| Crystal | Symmetry | System | Theory | Remark | Energy of formation [eV/atom] |
|---|---|---|---|---|---|
| Mg3Sb2As2P2 | Cmm2 | periodic 1/1 multilayer | rVV10 | - | -0.11 |
| AgAlTe2 (silver aluminum ditelluride) | I-42d | - | GGA-PBE | doubtful: it includes the strain energy of another functional's geometry | -0.35 |